formula  case  theory  remark  core-level O 1s binding energy (from the vacuum level of the adsorbate-free surface, calibrated to one measured line) [eV]  core-level O 1s binding-energy shift (relative to the substrate's own line) [eV]
amorphous SiO2 with 4.1 OH groups/nm²  O atom (in a molecule with no bond to the surface; bonded to C; accepting an H bond from O) of intact adsorbed CF3COOH, adsorption density 0.69 nm⁻²  PBEsol ΔSCF on r2SCAN+rVV10 geometries  its lab check passed, but had no case like this; one small patch, and a learned potential made the glass; the surface is metastable, as it has a lower form  538.73  0.57